tetragonal Cd14GeTe16 [I-42m, tetragonal] was studied in DFT-HSE06, where its theoretical band gap equals 1.53 eV. orthorhombic Zr2S (zirconium sulfide) [Pnnm, orthorhombic] was studied in r2SCAN+rVV10, where its theoretical band gap equals 0.00 eV.